Calculated properties

PBEsol run on diffusion of the interstitial O along the Σ5 (210)[001] symmetric tilt grain boundary in L12 Al3Sc (remark: not checked against measurements) finished: segregation energy from the same defect in bulk Al3Sc (negative if bound) = -0.71 eV
PBEsol run on diffusion of the pair of substitutional P and a vacancy on Al sites along the coincidence interface of Al3Sc(111) with Ta-terminated WC-type TaN(0001), 1:4 lattice match, 0° rotation, strains of -1.6% and -1.6% in TaN (remark: the same calculation in r2SCAN missed its lab check; an idealized interface) finished: segregation energy from the same defect in bulk Al3Sc (negative if bound) = -0.13 eV
RPBE run on diffusion of the pair of substitutional S and a vacancy on Al sites along the coincidence interface of Al3Sc(111) with N-terminated wurtzite AlN(000-1), 4:13 lattice match, 13.9° rotation, strains of 3.2% and 3.2% in AlN (remark: the same calculation in r2SCAN missed its lab check; an idealized interface) finished: segregation energy from the same defect in bulk Al3Sc (negative if bound) = -2.09 eV